{"formula": "AuInTe2", "sg": "I-42m", "xc": "r²SCAN+rVV10", "mass density [g/cm^3]": 7.03, "decomposition energy (negative if stable) [meV atom⁻¹]": 3, "cohesion energy [eV atom⁻¹]": 3.12}
{"formula": "ScCuS2", "sg": "P3m1", "xc": "r²SCAN+rVV10", "mass density [g/cm^3]": 4.01, "decomposition energy (negative if stable) [meV atom⁻¹]": -31, "cohesion energy [eV atom⁻¹]": 5.12}
{"formula": "Al2Ca3N4", "sg": "C2/c", "xc": "r²SCAN", "mass density [g/cm^3]": 3.21, "decomposition energy (negative if stable) [meV atom⁻¹]": -10, "cohesion energy [eV atom⁻¹]": 4.96, "experiment": "Al2Ca3N4 (monoclinic, second polymorph): density = 3.166 g/cm³ (single crystal, calculated from X-ray cell)"}
{"formula": "Sr5Si3", "sg": "I4/mcm", "xc": "r²SCAN", "mass density [g/cm^3]": 3.35, "decomposition energy (negative if stable) [meV atom⁻¹]": 2, "cohesion energy [eV atom⁻¹]": 3.35, "density of states at the Fermi energy [per eV per atom]": 0.29}